Calculated properties

crystal; symmetry; functional; result
LiMgPtAs; F-43m; r²SCAN; magnetic moment 0.0 μB/atom
LiNbTe2; P-3m1; r²SCAN; "width of the photon-energy range with indefinite permittivity 0.00 eV; C* value in CIELAB colour space 4; lightness L* 62; a* (redness/greenness) 2; yellowness (b*) 4; smallest eigenvalue of the plasma frequency tensor 1.37 eV"